{"compound": "HfSn4O10", "space_group": "Cmmm, No. 65", "method": "the study of doping limits (r²SCAN, against HSE06's band edges)", "p-type doping limit above the valence-band top [eV]": 0.59, "n-type doping limit below the conduction-band bottom [eV]": -1.76}
{"compound": "Ni16Ge14BAs", "space_group": "Pm, No. 6", "method": "r2SCAN", "shear modulus [GPa]": 66, "Young's modulus [GPa]": 172}
{"compound": "YZr2VO8", "space_group": "P2/c, No. 13", "method": "HSE06", "calculated band gap [eV]": 4.14}
{"compound": "SrCdSn", "space_group": "P-62m, No. 189", "method": "r2SCAN", "formation energy [eV/atom]": -0.60}